Computed values

Calculations on C16H14O2 [P21212] with HSE06 yield a calculated lowest direct bandgap of 4.24 eV and a calculated fundamental gap including spin–orbit effects of 4.24 eV.

Calculations on C14H20FNOS [P21] with r²SCAN + SOC yield a spin-splitting energy ΔE (VB) of 0.00 meV and a spin splitting of the conduction band of 0.00 meV.

With r²SCAN+rVV10, we obtain for CaSc4Sb5 [Immm] a C44 of 19.9 GPa, a C55 of 63.8 GPa and a C66 of 19.5 GPa.

With r²SCAN+rVV10, we obtain for LiTl2Cl3 [Pnma] an energy above the convex hull of 24 meV atom⁻¹, an atomisation energy per atom of 3.20 eV/atom, a mass density of 5.39 g/cm³ and an E_form (SOC) of -1.434 eV/atom.

With r2SCAN, we obtain for Co7Pd [P-6m2] a mean Co Bader volume of 10.8 Å3 and a mean Pd Bader volume of 14.6 Å3.

Calculations on Ti2Ir5ZnB2 [P4/mbm] with r2SCAN yield a B 2p PDOS per atom integrated over occupied states of 2.7 and a mean energy of the filled boron 2p states measured from the Fermi level of -5.98 eV.

With r²SCAN+rVV10, we obtain for Cs2RbTlI4 [P2/m] a conduction-band density-of-states effective mass of 0.88 mₑ, an effective density of states in the conduction band at 300 K of 2.1e+19 cm⁻³, a CB1–CB2 separation of 0.59 eV, an effective mass of holes of 3.0 mₑ, a density of states effective mass of holes of 4.9 mₑ and an effective density of states in the valence band at 300 K of 2.7e+20 cm⁻³.

With HSE06, we obtain for La4CO2S [P2/m] a calculated band gap Eg of 0.00 eV.